Q: What does diffusion Monte Carlo on cohesion (with LDA's fixed nodes, against r²SCAN) give for Be23Si5N22 (space group Pm)?
A: The diffusion Monte Carlo correction to the cohesive energy is -0.19 eV/atom.